Calculated properties

Within r2SCAN+rVV10, rhombohedral MgY3Sr3S8 in R-3m, no. 166 is found to have a plasma energy ħω_p of 2.49 eV, a square root of the mean-square Fermi velocity of 5.32 ×10⁵ m/s, an electrical resistivity times electron MFP of 42.3 ×10⁻¹⁶ Ω m², an ωp,min of 2.44 eV, a highest plasma frequency ωp in any direction of 2.52 eV and a product of resistivity and electron mean free path along the most favourable axis of 42.0 ×10⁻¹⁶ Ω m².
Within DFT-r2SCAN, Ca2CuGeSi2 in Fmmm is found to have a plasma energy ħω_p of 2.07 eV, a square root of the mean-square Fermi velocity of 5.16 ×10⁵ m/s, an electrical resistivity times electron MFP of 60.8 ×10⁻¹⁶ Ω m², an ωp,min of 1.61 eV, a highest plasma frequency ωp in any direction of 2.42 eV and a product of resistivity and electron mean free path along the most favourable axis of 46.3 ×10⁻¹⁶ Ω m².
Within DFT-r2SCAN, Y2ScRh4Ge3 in P-4m2 is found to have a plasma energy ħω_p of 3.39 eV, a square root of the mean-square Fermi velocity of 4.06 ×10⁵ m/s, an electrical resistivity times electron MFP of 18.4 ×10⁻¹⁶ Ω m², an ωp,min of 2.98 eV, a highest plasma frequency ωp in any direction of 3.57 eV and a product of resistivity and electron mean free path along the most favourable axis of 16.0 ×10⁻¹⁶ Ω m².
MnRuRhSn in F-43m was studied in DFT-r2SCAN, where its plasma energy ħω_p equals 3.97 eV, its square root of the mean-square Fermi velocity equals 4.20 ×10⁵ m/s and its electrical resistivity times electron MFP equals 13.9 ×10⁻¹⁶ Ω m².
rhombohedral AlAu4Mg2Sc in R-3m, no. 166 was studied in DFT-r2SCAN, where its plasma energy ħω_p equals 5.83 eV, its square root of the mean-square Fermi velocity equals 7.75 ×10⁵ m/s, its electrical resistivity times electron MFP equals 12.0 ×10⁻¹⁶ Ω m², its ωp,min equals 5.58 eV, its highest plasma frequency ωp in any direction equals 6.30 eV and its product of resistivity and electron mean free path along the most favourable axis equals 11.0 ×10⁻¹⁶ Ω m².
Within DFT-r2SCAN, tetragonal AgPtScY in P4mm, no. 99 is found to have a plasma energy ħω_p of 5.44 eV, a square root of the mean-square Fermi velocity of 5.50 ×10⁵ m/s, an electrical resistivity times electron MFP of 9.66 ×10⁻¹⁶ Ω m², an ωp,min of 5.08 eV, a highest plasma frequency ωp in any direction of 5.62 eV and a product of resistivity and electron mean free path along the most favourable axis of 9.24 ×10⁻¹⁶ Ω m².
Within DFT-r2SCAN, tetragonal Pd5YGe in P4/mmm, no. 123 is found to have a plasma energy ħω_p of 3.89 eV, a square root of the mean-square Fermi velocity of 8.29 ×10⁵ m/s, an electrical resistivity times electron MFP of 27.3 ×10⁻¹⁶ Ω m², an ωp,min of 3.58 eV, a highest plasma frequency ωp in any direction of 4.04 eV and a product of resistivity and electron mean free path along the most favourable axis of 25.5 ×10⁻¹⁶ Ω m².
Within r2SCAN+rVV10, orthorhombic PdBa2Se in Cmcm, no. 63 is found to have a plasma energy ħω_p of 0.95 eV, a square root of the mean-square Fermi velocity of 3.79 ×10⁵ m/s, an electrical resistivity times electron MFP of 232 ×10⁻¹⁶ Ω m², an ωp,min of 0.34 eV, a highest plasma frequency ωp in any direction of 1.40 eV and a product of resistivity and electron mean free path along the most favourable axis of 129 ×10⁻¹⁶ Ω m².
Within DFT-r2SCAN, orthorhombic AlSr2Ge3 in Pnma, no. 62 is found to have a plasma energy ħω_p of 2.12 eV, a square root of the mean-square Fermi velocity of 4.55 ×10⁵ m/s, an electrical resistivity times electron MFP of 55.3 ×10⁻¹⁶ Ω m², an ωp,min of 0.89 eV, a highest plasma frequency ωp in any direction of 2.73 eV and a product of resistivity and electron mean free path along the most favourable axis of 35.8 ×10⁻¹⁶ Ω m².
Within DFT-r2SCAN, monoclinic AuPtPdLa2 in P2_1/m, no. 11 is found to have a plasma energy ħω_p of 3.03 eV, a square root of the mean-square Fermi velocity of 3.55 ×10⁵ m/s, an electrical resistivity times electron MFP of 21.5 ×10⁻¹⁶ Ω m², an ωp,min of 2.42 eV, a highest plasma frequency ωp in any direction of 3.45 eV and a product of resistivity and electron mean free path along the most favourable axis of 17.0 ×10⁻¹⁶ Ω m².
Within DFT-r2SCAN, monoclinic Pt2Ca6O in P2_1/c, no. 14 is found to have a plasma energy ħω_p of 2.05 eV, a square root of the mean-square Fermi velocity of 3.43 ×10⁵ m/s, an electrical resistivity times electron MFP of 43.0 ×10⁻¹⁶ Ω m², an ωp,min of 1.88 eV, a highest plasma frequency ωp in any direction of 2.36 eV and a product of resistivity and electron mean free path along the most favourable axis of 33.1 ×10⁻¹⁶ Ω m².
Within DFT-r2SCAN, Sr4PdAg3 in Pmm2 is found to have a plasma energy ħω_p of 3.80 eV, a square root of the mean-square Fermi velocity of 5.82 ×10⁵ m/s, an electrical resistivity times electron MFP of 20.9 ×10⁻¹⁶ Ω m², an ωp,min of 2.96 eV, a highest plasma frequency ωp in any direction of 4.63 eV and a product of resistivity and electron mean free path along the most favourable axis of 14.6 ×10⁻¹⁶ Ω m².
Within DFT-r2SCAN, monoclinic Al9Fe3La in C2/m, no. 12 is found to have a plasma energy ħω_p of 3.26 eV, a square root of the mean-square Fermi velocity of 4.29 ×10⁵ m/s, an electrical resistivity times electron MFP of 21.8 ×10⁻¹⁶ Ω m², an ωp,min of 2.92 eV, a highest plasma frequency ωp in any direction of 3.85 eV and a product of resistivity and electron mean free path along the most favourable axis of 15.0 ×10⁻¹⁶ Ω m².
orthorhombic PtNb14Ti in Cmmm, no. 65 was studied in DFT-r2SCAN, where its plasma energy ħω_p equals 5.05 eV, its square root of the mean-square Fermi velocity equals 3.92 ×10⁵ m/s, its electrical resistivity times electron MFP equals 8.35 ×10⁻¹⁶ Ω m², its ωp,min equals 4.17 eV, its highest plasma frequency ωp in any direction equals 6.16 eV and its product of resistivity and electron mean free path along the most favourable axis equals 5.70 ×10⁻¹⁶ Ω m².
Within DFT-r2SCAN, tetragonal Zn4Au4Ag in I4/m, no. 87 is found to have a plasma energy ħω_p of 7.44 eV, a square root of the mean-square Fermi velocity of 11.5 ×10⁵ m/s, an electrical resistivity times electron MFP of 10.8 ×10⁻¹⁶ Ω m², an ωp,min of 7.41 eV, a highest plasma frequency ωp in any direction of 7.45 eV and a product of resistivity and electron mean free path along the most favourable axis of 10.8 ×10⁻¹⁶ Ω m².
cubic Cu6YO8 in Fm-3m, no. 225 was studied in DFT-r2SCAN, where its plasma energy ħω_p equals 0.90 eV, its square root of the mean-square Fermi velocity equals 2.22 ×10⁵ m/s, its electrical resistivity times electron MFP equals 146 ×10⁻¹⁶ Ω m² and its spin polarization P of the electric current equals -47 %.
Within DFT-r2SCAN, MnPd4Sb in C2/m is found to have a plasma energy ħω_p of 4.99 eV, a square root of the mean-square Fermi velocity of 5.85 ×10⁵ m/s, an electrical resistivity times electron MFP of 12.5 ×10⁻¹⁶ Ω m², an ωp,min of 4.31 eV, a highest plasma frequency ωp in any direction of 5.36 eV and a product of resistivity and electron mean free path along the most favourable axis of 11.1 ×10⁻¹⁶ Ω m².
trigonal In2Zn2Ba3Ge4 in P-3m1, no. 164 was studied in DFT-r2SCAN, where its plasma energy ħω_p equals 1.13 eV, its square root of the mean-square Fermi velocity equals 4.16 ×10⁵ m/s, its electrical resistivity times electron MFP equals 183 ×10⁻¹⁶ Ω m², its ωp,min equals 0.57 eV, its highest plasma frequency ωp in any direction equals 1.33 eV and its product of resistivity and electron mean free path along the most favourable axis equals 143 ×10⁻¹⁶ Ω m².
Within DFT-r2SCAN, tetragonal In2Pt2Ba in I4/mmm, no. 139 is found to have a plasma energy ħω_p of 5.31 eV, a square root of the mean-square Fermi velocity of 6.86 ×10⁵ m/s, an electrical resistivity times electron MFP of 12.7 ×10⁻¹⁶ Ω m², an ωp,min of 4.52 eV, a highest plasma frequency ωp in any direction of 5.67 eV and a product of resistivity and electron mean free path along the most favourable axis of 10.7 ×10⁻¹⁶ Ω m².
orthorhombic FeVP in Pnma, no. 62 was studied in DFT-r2SCAN, where its plasma energy ħω_p equals 0.72 eV, its square root of the mean-square Fermi velocity equals 1.06 ×10⁵ m/s, its electrical resistivity times electron MFP equals 109 ×10⁻¹⁶ Ω m², its ωp,min equals 0.66 eV, its highest plasma frequency ωp in any direction equals 0.78 eV and its product of resistivity and electron mean free path along the most favourable axis equals 94.9 ×10⁻¹⁶ Ω m².
tetragonal IrCa2O4 in I4_1/acd, no. 142 was studied in DFT-r2SCAN, where its plasma energy ħω_p equals 2.23 eV, its square root of the mean-square Fermi velocity equals 2.84 ×10⁵ m/s, its electrical resistivity times electron MFP equals 30.7 ×10⁻¹⁶ Ω m², its ωp,min equals 0.24 eV, its highest plasma frequency ωp in any direction equals 2.72 eV and its product of resistivity and electron mean free path along the most favourable axis equals 20.6 ×10⁻¹⁶ Ω m².
orthorhombic IrRu3 in Pmm2, no. 25 was studied in DFT-r2SCAN, where its plasma energy ħω_p equals 8.20 eV, its square root of the mean-square Fermi velocity equals 6.80 ×10⁵ m/s, its electrical resistivity times electron MFP equals 5.14 ×10⁻¹⁶ Ω m², its ωp,min equals 7.77 eV, its highest plasma frequency ωp in any direction equals 8.50 eV and its product of resistivity and electron mean free path along the most favourable axis equals 4.59 ×10⁻¹⁶ Ω m².
tetragonal Al8Cr4Gd in I4/mmm, no. 139 was studied in DFT-r2SCAN, where its plasma energy ħω_p equals 2.09 eV, its square root of the mean-square Fermi velocity equals 3.23 ×10⁵ m/s, its electrical resistivity times electron MFP equals 37.8 ×10⁻¹⁶ Ω m², its ωp,min equals 1.59 eV, its highest plasma frequency ωp in any direction equals 2.30 eV and its product of resistivity and electron mean free path along the most favourable axis equals 31.9 ×10⁻¹⁶ Ω m².
Within DFT-r2SCAN, tetragonal PbEu in P4/mmm, no. 123 is found to have a plasma energy ħω_p of 4.27 eV, a square root of the mean-square Fermi velocity of 7.36 ×10⁵ m/s, an electrical resistivity times electron MFP of 21.4 ×10⁻¹⁶ Ω m², an ωp,min of 1.40 eV, a highest plasma frequency ωp in any direction of 5.13 eV and a product of resistivity and electron mean free path along the most favourable axis of 15.1 ×10⁻¹⁶ Ω m².